* KLiN2H4S2O6 (P21): r2SCAN isochoric specific heat at 298 K 0.915 J/(g K)
* cubic Ca3AsCl3 (Pm-3m, No. 221): r2SCAN+rVV10 isochoric specific heat at 298 K 0.549 J/(g K)
* hexagonal Gd2O3 (P-3m1): r2SCAN isochoric specific heat at 298 K 0.286 J/(g K)
* MgGaRhO4 (Imma): r2SCAN isochoric specific heat at 298 K 0.483 J/(g K)
* monoclinic Tl2Sn2S3 (C2/c, No. 15): r2SCAN+rVV10 isochoric specific heat at 298 K 0.225 J/(g K)
* orthorhombic RbPd2F5 (Imma, No. 74): r2SCAN isochoric specific heat at 298 K 0.445 J/(g K)
* layered antiperovskite Na4OI2: r2SCAN isochoric specific heat at 298 K 0.454 J/(g K)
* wurtzite AlP: r2SCAN isochoric specific heat at 298 K 0.705 J/(g K)
* trigonal MnBr2 (P-3m1, No. 164): r2SCAN+U+rVV10 isochoric specific heat at 298 K 0.337 J/(g K)
* rocksalt AlN: r2SCAN isochoric specific heat at 298 K 0.767 J/(g K)
* tetragonal SrCrO4 (I41/a, No. 88): r2SCAN isochoric specific heat at 298 K 0.543 J/(g K)
* CaSn2Te3 (Immm): r2SCAN+rVV10 isochoric specific heat at 298 K 0.222 J/(g K)
* 1T-HfSe2 (P-3m1, No. 164): r2SCAN+rVV10 isochoric specific heat at 298 K 0.213 J/(g K)
* orthorhombic Na2CoS2 (Ibam, No. 72): r2SCAN isochoric specific heat at 298 K 0.687 J/(g K)
* tetragonal SrCuF4 (I4/mcm, No. 140): r2SCAN isochoric specific heat at 298 K 0.573 J/(g K)
* MnV2O6 (C2/c): r2SCAN+U isochoric specific heat at 298 K 0.652 J/(g K)
* trigonal Tm2O2S (P-3m1, No. 164): r2SCAN isochoric specific heat at 298 K 0.260 J/(g K)
* hexagonal BaAgP (P63/mmc, No. 194): r2SCAN+rVV10 isochoric specific heat at 298 K 0.260 J/(g K)
* rhombohedral Cu3ScS3 (R-3, No. 148): r2SCAN isochoric specific heat at 298 K 0.486 J/(g K)
* C6H6LiNO4 (P21/c): r2SCAN+rVV10 isochoric specific heat at 298 K 1.16 J/(g K)
* trigonal BaSn2Te3 (P-3m1, No. 164): r2SCAN+rVV10 isochoric specific heat at 298 K 0.195 J/(g K)
* orthorhombic ordered Ba0.75Ca0.25S (Cmmm, No. 65): r2SCAN+rVV10 isochoric specific heat at 298 K 0.328 J/(g K)
* monoclinic CaSn2F6 (C2/c, No. 15): r2SCAN isochoric specific heat at 298 K 0.512 J/(g K)
* triclinic Sr3Ga4O9 (P-1, No. 2): r2SCAN isochoric specific heat at 298 K 0.456 J/(g K)